First-principles data

compound, system, functional, remark, result
Mo(NH2)(HF)F adsorbed on the Mo/N-terminated (001) surface of β-Mo2N, -, rev-vdW-DF2, -, net Bader charge on the adsorbate -0.48 e; work function change on adsorption (one adsorbate per 1.08 nm²) -0.08 eV; highest harmonic wavenumber of the adsorbate 3399 cm-1
bare Ru(0001), "reaction AlEt3 → AlEt2* + Et* (AlEt3 = triethylaluminium) at a full inhibitor layer of aniline (bound by aniline → C6H6N* + ½ H2; 1.9 per nm²), less one molecule per cell,, 1.57 nm² cell, gas at 10 Pa", transition-state theory on rev-vdW-DF2//r2SCAN+rVV10, not checked against measurements; an unconfirmed saddle; with estimated vibrations, "log10 of the reverse rate constant in s⁻¹ (250 °C) 11.8; log10 of the forward rate per site in s⁻¹, ignoring the reverse reaction (250 °C) 4.3"
gaseous Cu(OAc), name: (acetato)copper, binary-encounter-Bethe (BEB) theory on Hartree-Fock orbitals with an ωB97M-V threshold, not checked against measurements; its ionization threshold is unsure; Hartree-Fock's electronic state may differ from DFT's, "electron-impact ionization rate coefficient (Maxwellian electrons, kT = 2 eV) 1.7e-16 m³/s; electron-impact ionization rate coefficient (Maxwellian electrons, kT = 3 eV) 1.4e-15 m³/s; electron-impact ionization rate coefficient (Maxwellian electrons, kT = 5 eV) 9.9e-15 m³/s; electron-impact ionization rate coefficient (Maxwellian electrons, kT = 10 eV) 5.7e-14 m³/s"
Au_Pd substitutional defect in amorphous Pd78Cu6Si16, averaged over sites, r²SCAN, not checked against measurements; a learned potential made the glass, substitution energy (against bulk Au and bulk Pd) 0.31 eV